Q: What does r2SCAN give for GaNaF4 in C2/m, #12 (metal: Na)?
A: The reduction limit V_red (vs. Na) is 2.29 V, the Na capacity of the first reduction step is 159 mAh/g, the oxidation potential vs. Na metal is 6.27 V and the specific capacity for sodium removal in the first oxidation step is 159 mAh/g.